Computed values

r²SCAN+rVV10 gives tetrakis(tert-butoxo)hafnium adsorbed on a full inhibitor layer of butylphosphonic acid (bound by BuPO3H2 → PC4H10O3* + ½ H2; 5.7 per nm²) on bare Ru(0001) surface (1.57 nm² cell) (remark: not checked against measurements; the reference layer relaxed to a lower form) an energy change on adsorption of the intact molecule (negative if bound) of -0.78 eV.
r²SCAN+rVV10 gives MoOF4 adsorbed on a full inhibitor layer of aniline (bound by aniline → C6H6N* + ½ H2; 2.0 per nm²) on bare W(110) surface (1.48 nm² cell) (remark: not checked against measurements) an energy change on adsorption of the intact molecule (negative if bound) of -4.53 eV.
ωB97M-V//r²SCAN+rVV10 gives tricarbonyl(trimethylenemethane)ruthenium adsorbed on a full inhibitor layer of acetic acid (bound by AcOH + OH* → C2H3O2* + H2O; 3.9 per nm²), less one molecule per cell, on OH-terminated amorphous Ta2O5 (4.7 OH nm⁻²) (1.27 nm² cell) (remark: not checked against measurements; one patch of a glass that a learned potential made; the slab has a lower form) an energy change on adsorption of the intact molecule (negative if bound) of -1.21 eV.
r²SCAN+rVV10 predicts that RuO4 adsorbed on a full inhibitor layer of ethanol (bound by EtOH → C2H5O* + ½ H2; 4.7 per nm²), less one molecule per cell, on bare Cu(111) surface (1.48 nm² cell) (remark: not checked against measurements; the inhibitors move aside, over an unknown barrier) has an energy change on adsorption of the intact molecule (negative if bound) of -3.78 eV.
ωB97M-V//r²SCAN+rVV10 gives butanoic acid adsorbed on OH-terminated amorphous HfO2 (6.7 OH nm⁻²) (1.19 nm² cell) (remark: not checked against measurements; one patch of a glass that a learned potential made) an energy change on adsorption of the intact molecule (negative if bound) of -1.61 eV.
r²SCAN+rVV10 predicts that MoO2Br2 adsorbed on Si(100)-(2×1), with one H on each dimer atom (1.18 nm² cell) (remark: not checked against measurements) has an energy change on adsorption of the intact molecule (negative if bound) of -0.46 eV.
optB88-vdW//r²SCAN+rVV10 gives MoCl5 adsorbed on clean TiC(100) (1.21 nm² cell) (remark: not checked against measurements) an energy change on adsorption of the intact molecule (negative if bound) of -4.14 eV.
rev-vdW-DF2//r²SCAN+rVV10 predicts that (1-ethyl-1,4-cyclohexadiene)(ethylbenzene)ruthenium adsorbed on a full inhibitor layer of (dimethylamino)trimethylsilane (bound by SiMe3(NMe2) + H* → SiC3H9* + C2H7N; 2.8 per nm²) on OH-terminated amorphous SiO2 (4.1 OH nm⁻²) (1.45 nm² cell) (remark: not checked against measurements; crowded by its periodic images; one patch of a glass that a learned potential made; the slab has a lower form) has an energy change on adsorption of the intact molecule (negative if bound) of -0.60 eV.
HSE06-D3(BJ)//r²SCAN+rVV10 predicts that MoOCl4 adsorbed on a-Al2O3 (F coverage: 7.2 nm⁻²) (1.11 nm² cell) (remark: not checked against measurements; includes a rearrangement of the surface; one patch of a glass that a learned potential made; the slab has a lower form) has an energy change on adsorption of the intact molecule (negative if bound) of -1.35 eV.
rev-vdW-DF2//r²SCAN+rVV10 predicts that WF6 adsorbed on a full inhibitor layer of butanethiol (bound by BuSH → C4H9S* + ½ H2; 5.6 per nm²), less one molecule per cell, on clean TiN(100) (1.78 nm² cell) (remark: not checked against measurements; it binds more strongly between the inhibitors; the reference layer relaxed to a lower form) has an energy change on adsorption of the intact molecule (negative if bound) of -0.48 eV.
HSE06-D3(BJ)//r²SCAN+rVV10 predicts that HfCl4 adsorbed on a full inhibitor layer of 1,2-ethanedithiol (bound by ethanedithiol + NH2* → C2H5S2* + NH3; 3.4 per nm²), less one molecule per cell, on amorphous Si3N4 with surface densities of 4.3 NH2 and 4.3 NH per nm² (1.16 nm² cell) (remark: not checked against measurements; one patch of a glass that a learned potential made; the reference layer relaxed to a lower form; the slab has a lower form) has an energy change on adsorption of the intact molecule (negative if bound) of -1.55 eV.
rev-vdW-DF2//r²SCAN+rVV10 gives pentakis(dimethylamido)tantalum adsorbed on bare Mo(110) (1.12 nm² cell) (remark: this method missed its lab check on desorption; the adsorbed molecule has a nearly broken bond) an energy change on adsorption of the intact molecule (negative if bound) of -2.11 eV.
r²SCAN+rVV10 predicts that H2 adsorbed on amorphous TiO2 with 4.1 OH per nm², carrying the product of O-H* + Ru(tmm)(CO)3 → O-Ru(CO)3(tmm·H)* (1.46 nm² cell) (remark: not checked against measurements; one patch of a glass that a learned potential made) has an energy change on adsorption of the intact molecule (negative if bound) of -0.10 eV.
rev-vdW-DF2//r²SCAN+rVV10 gives tetrakis(dimethylamido)hafnium adsorbed on a full inhibitor layer of ethanol (bound by EtOH → C2H5O* + ½ H2; 4.2 per nm²), less one molecule per cell, on bare Pt(111) (1.67 nm² cell) (remark: not checked against measurements) an energy change on adsorption of the intact molecule (negative if bound) of -1.15 eV.